clean Σ9 (221)[1-10] symmetric tilt boundary of fcc Cu, pulled along its normal at 0 K with the lateral lattice held, 40-site bicrystal 2.5 Å across at its narrowest with boundaries 12 Å apart
functional: DFT-PBEsol
remark: not checked against measurements
ideal tensile strength change with respect to the single crystal strained the same way in a minimal cell: -32.2 %